crystal	system	functional	remark	C_Q(²H) [MHz]	EFG tensor asymmetry
amorphous InGaZnO₄ cooled from the melt at 3 K/ps	H atom (neighbours In at 1.85 Å (which has 4 O); nearest O at 2.52 and 2.60 Å) at an O vacancy holding one H (charge +1; as H on metal; the missing O was bonded to 3 Ga; nearest metals Ga at 1.6 Å, Ga at 2.1 Å, Ga at 2.7 Å, Ga at 2.8 Å and In at 3.3 Å)	HSE06 on r2SCAN geometries	such values missed their lab check, which had only other elements; a learned potential made the glass; includes a lasting rearrangement of the glass	0.037	0.36